Calculated properties

Al₃Mn₄Si₅ (space group P4mm, tetragonal), double counting: fixed, bands: r2scan, kelvin: 600
functional: r2SCAN+DMFT at 600 K with a fixed double counting, paramagnetic, with an assumed rate for phonons
remark: with mostly assumed scattering
ρ(T = 600 K) calculated within DMFT: 438 μΩ cm

Fe₂MnGeN (space group I4/mcm, tetragonal)
functional: r2SCAN+DMFT at 600 K with a fixed double counting, paramagnetic, with an assumed rate for phonons
ρ(T = 600 K) calculated within DMFT: 195 μΩ cm
Seebeck coefficient S of the paramagnetic phase at T = 600 K from DMFT: 16 μV/K

Ni₁₅O₁₆ (space group P1̄, triclinic), double counting: following, bands: r2scan, kelvin: 600
functional: r2SCAN+DMFT at 600 K, paramagnetic, with an assumed rate for phonons
ρ(T = 600 K) calculated within DMFT: 449 μΩ cm
Seebeck coefficient S at T = 600 K from dynamical mean-field theory: 72 μV/K

Co₂₀CrTa₂B₆ (space group Fm3̄m, cubic), double counting: fixed, bands: r2scan, kelvin: 600
functional: r2SCAN+DMFT at 600 K with a fixed double counting, paramagnetic, with an assumed rate for phonons
ρ(T = 600 K) calculated within DMFT: 89 μΩ cm

VSnO₂ (space group R3̄m, rhombohedral)
functional: r2SCAN+DMFT at 600 K, paramagnetic, with an assumed rate for phonons
remark: with mostly assumed scattering
ρ(T = 600 K) calculated within DMFT: 22 μΩ cm

SnCoY (space group P6̄2m, hexagonal), double counting: fixed, bands: r2scan, kelvin: 600
functional: r2SCAN+DMFT at 600 K with a fixed double counting, paramagnetic, with an assumed rate for phonons
remark: with mostly assumed scattering
ρ(T = 600 K) calculated within DMFT: 94 μΩ cm
Seebeck coefficient S at T = 600 K from dynamical mean-field theory: -20 μV/K

CrB-type YCo (space group Cmcm), double counting: fixed, bands: r2scan, kelvin: 600
functional: r2SCAN+DMFT at 600 K with a fixed double counting, paramagnetic, with an assumed rate for phonons
remark: with mostly assumed scattering
ρ(T = 600 K) calculated within DMFT: 111 μΩ cm
Seebeck coefficient S at T = 600 K from dynamical mean-field theory: -12 μV/K

Ru₈Ba₇O₂₄ (space group Pm3̄m, cubic), double counting: following, bands: r2scan, kelvin: 600
functional: r2SCAN+DMFT at 600 K, paramagnetic, with an assumed rate for phonons
ρ(T = 600 K) calculated within DMFT: 189 μΩ cm

Ni₂O₃ (space group R3̄c, rhombohedral), double counting: following, bands: r2scan, kelvin: 600
functional: r2SCAN+DMFT at 600 K, paramagnetic, with an assumed rate for phonons
ρ(T = 600 K) calculated within DMFT: 131 μΩ cm

Cr2AlGe3 (space group C2), double counting: fixed, bands: r2scan, kelvin: 600
functional: r2SCAN+DMFT at 600 K with a fixed double counting, paramagnetic, with an assumed rate for phonons
ρ(T = 600 K) calculated within DMFT: 290 μΩ cm

CoFe₃As₄ (space group Pm, monoclinic), double counting: fixed, bands: r2scan, kelvin: 600
functional: r2SCAN+DMFT at 600 K with a fixed double counting, paramagnetic, with an assumed rate for phonons
remark: with mostly assumed scattering
ρ(T = 600 K) calculated within DMFT: 130 μΩ cm

Co₂TaLi (space group Fm3̄m, cubic), double counting: fixed, bands: r2scan, kelvin: 600
functional: r2SCAN+DMFT at 600 K with a fixed double counting, paramagnetic, with an assumed rate for phonons
remark: with mostly assumed scattering
ρ(T = 600 K) calculated within DMFT: 66 μΩ cm
Seebeck coefficient S at T = 600 K from dynamical mean-field theory: -2 μV/K

Fe₇Ti₆ (space group R3̄, rhombohedral), double counting: fixed, bands: r2scan, kelvin: 600
functional: r2SCAN+DMFT at 600 K with a fixed double counting, paramagnetic, with an assumed rate for phonons
remark: with mostly assumed scattering
ρ(T = 600 K) calculated within DMFT: 111 μΩ cm
Seebeck coefficient S at T = 600 K from dynamical mean-field theory: 16 μV/K

ZnCo₇B₄ (space group Amm2, orthorhombic)
functional: r2SCAN+DMFT at 600 K with a fixed double counting, paramagnetic, with an assumed rate for phonons
remark: with mostly assumed scattering
ρ(T = 600 K) calculated within DMFT: 83 μΩ cm

CoFeGe₄ (space group Cmmm, orthorhombic)
functional: r2SCAN+DMFT at 600 K with a fixed double counting, paramagnetic, with an assumed rate for phonons
remark: with mostly assumed scattering
ρ(T = 600 K) calculated within DMFT: 199 μΩ cm
Seebeck coefficient S of the paramagnetic phase at T = 600 K from DMFT: -65 μV/K

CoCaN (space group P4₂/mmc, tetragonal), double counting: following, bands: r2scan, kelvin: 600
functional: r2SCAN+DMFT at 600 K, paramagnetic, with an assumed rate for phonons
ρ(T = 600 K) calculated within DMFT: 141 μΩ cm
Seebeck coefficient S at T = 600 K from dynamical mean-field theory: 6 μV/K